Calculated properties

- beta-HgS in F-43m, +1% biaxial strain in the (001) plane: WC energy relative to the unstrained cell 0.681 meV/atom, mean in-plane stress, positive in tension 0.437 GPa
- Ta3NbGa2B2 in Cm: PET-OMat-S (machine-learned potential) shear modulus (Hill average) 95.26 GPa, Young's modulus (Hill average) 239.5 GPa, highest zone-centre vibration of the computed cell 691.5 cm⁻¹, energy of mixing from Ta2GaB and Nb2GaB in the R3m structure 1.633 meV/atom, Poisson's ratio (Hill average) 0.257, longitudinal speed of sound in a polycrystal 5.186 km/s
- LaBrI2 in Cmcm, -1.5% biaxial strain in the (010) plane: HSE06+D3 longest distance from I to its first shell of neighbours 3.373 Å, strain normal to the (010) plane 0.859 %
- Au2GeSiS4 in Fmm2, no. 42: SOGGA (remark: doubtful: it includes the strain energy of another functional's geometry) formation energy -0.2 eV per atom
- TiMoCu2Ge4 in P4mm, no. 99: PET-OMat-S (machine-learned potential) formation energy -0.2 eV per atom
- WVSiGe in Pmm2, no. 25, on the lattice of WTiSiGe: vdW-DF-cx density of states within about 0.2 eV of the Fermi level 0.770 states/eV per atom
- Cd3SnS3Te in R3m, on the lattice of Cd3ZnS3Te: LC-ωPBE calculated band gap 5.7 eV
- Si5C2Ge3 in Cm, no. 8: DFT-PBEsol (remark: without LO-TO splitting) highest zone-center phonon 742 cm⁻¹